DFT results

Within r2SCAN meta-GGA, the O-site N dopant in amorphous InGaZnO (In/Ga/Zn = 3/1/1) (on O site, pre-defect bond distances to Ga/In/In = 1.83/2.07/2.20 Å, EC − EF = 0, w.r.t. ½N₂ and ½O₂) (remark: a learned potential made the glass; not checked against measurements, and a related check on crystals missed; a single hole may be bound too weakly; one site in one model) is found to have a formation energy in charge state 0 of 4.48 eV.